At the r²SCAN level, Ca2BiVO6 (Cmc21) shows an upper-bound estimate of the polarization reversal barrier Eb of 151 meV atom⁻¹, an upper bound on the polar well depth of 151 meV atom⁻¹, an upper bound on the theoretical polarization switching field of 480 MV/cm and a nonpolar reference energy per atom above the polar state of 151 meV atom⁻¹. At the GGA-PBEsol level, NiPt (I41/amd) shows a ħω_p (majority spin) of 3.5 eV, a Fermi-level DOS of majority-spin electrons of 0.20 per eV per atom, an EPC constant λ (majority spin) of 0.082, a λtr (majority spin) of 0.083, a minority-spin plasma energy of 4.1 eV and a Fermi-level DOS of minority-spin electrons of 0.91 per eV per atom. At the r²SCAN level, tetragonal palladous sulfate (P4₂/m, #84) (600 K) shows a lattice thermal conductivity κL of 6.2 W/(m K), an isotopically pure lattice thermal conductivity of 6.3 W/(m K), a κ_lat (grain size 100 nm) of 4.8 W/(m K), a lattice thermal diffusivity of 2.4 mm²/s, a CV/V of 2.59 MJ/(m³ K) and an anharmonic phonon line width in % of frequency (heat-capacity-weighted average) of 2.5. According to r2SCAN+U, Sr3CuMnO6 (C2/c) (remark: without LO-TO splitting) has a highest phonon wavenumber at q = 0 (without LO–TO splitting) of 621 cm⁻¹. According to r2SCAN+SOC, n-type carriers in tetragonal CuPS₃ (P4₂/mnm, #136) (remark: The undoped crystal's own electrons and holes change the coefficient by 10 μV/K or more up to 10¹⁸ per cm³ at 900 K, and the second set's often at heavier doping and lower temperature too. Those values hang on the gap, and on giving electrons and holes the same relaxation time. r2SCAN usually makes a gap too narrow. HSE06 gives these bands a gap of 2.23 eV) has a thermopower at 600 K for a doping level of 1e+18 cm⁻³ of -745 μV/K, a thermopower at 600 K for a doping level of 1e+19 cm⁻³ of -546 μV/K, a thermopower at 600 K for a doping level of 1e+20 cm⁻³ of -348 μV/K and a thermopower at 600 K for a doping level of 1e+21 cm⁻³ of -154 μV/K. At the r2SCAN+U level, orthorhombic MnO₈SbTi₂ (Cmmm, #65) (300 K) shows a Λ_median of heat-carrying phonons of 18 nm, a median velocity of the phonons responsible for heat conduction of 3.8 km s⁻¹ and a median relaxation time of heat-carrying phonons of 4.1 ps. According to r2SCAN+rVV10, K2ThSeS2 (C2/m) has a constant-volume specific heat (Cv, 298 K) of 0.314 J/g·K. According to r2SCAN+rVV10 and r2SCAN, orthorhombic germanous oxide (Pmn2₁, #31) has an electron Fröhlich coupling constant of 0.700, a stabilisation energy of the electron polaron of 48 meV, an electron polaron effective mass of 0.46 mₑ, a hole Fröhlich coupling constant of 0.754, an Eb (hole polaron) of 52 meV and a m* (hole polaron) of 0.54 mₑ. At the r2SCAN+U level, triclinic CrCuMn₂O₆ (P1, #1) (300 K) shows a Λ_median of heat-carrying phonons of 55 nm, a median velocity of the phonons responsible for heat conduction of 3.9 km s⁻¹ and a median relaxation time of heat-carrying phonons of 12 ps. According to HSE06+SOC, positive charge carriers (holes) in orthorhombic Ca₂O₄Pt (Cmmm, #65) has a maximum S²σ/τ at 300 K of 11 ×10¹⁰ W/(m K² s), a maximum S²σ/τ at 600 K of 25 ×10¹⁰ W/(m K² s) and a maximum S²σ/τ at 900 K of 33 ×10¹⁰ W/(m K² s). According to HSE06+SOC, positive charge carriers (holes) in monoclinic Ag₃AsCa₂O₆ (C2/m, #12) has a thermopower at 600 K for a doping level of 1e+18 cm⁻³ of 697 μV/K, a thermopower at 600 K for a doping level of 1e+19 cm⁻³ of 499 μV/K, a thermopower at 600 K for a doping level of 1e+20 cm⁻³ of 306 μV/K and a thermopower at 600 K for a doping level of 1e+21 cm⁻³ of 147 μV/K. At the r2SCAN+SOC level, n-type carriers in triclinic N₄Sr₄Zr (P1̄, #2) shows a thermopower at 300 K for a doping level of 1e+18 cm⁻³ of -378 μV/K, a thermopower at 300 K for a doping level of 1e+19 cm⁻³ of -190 μV/K and a thermopower at 300 K for a doping level of 1e+20 cm⁻³ of -58 μV/K.